thermal ALD cycle Mo(PF3)6/purge/O3/purge/H2/purge for Mo growth on Mo(110), doses: 10 Pa for 2 s then 100 Pa for 10 s then 100 Pa for 10 s, with 5 s purges; a mean-field microkinetic model on RPBE//rev-vdW-DF2 (worse than guessing on published processes) (remark: this model missed its lab check; saturation is unsure, as dense layers rebuild the surface; no growth of Mo; that may be false, as this functional puts deposition too far uphill); net Mo growth per cycle (400 °C): 0.00 atoms/nm²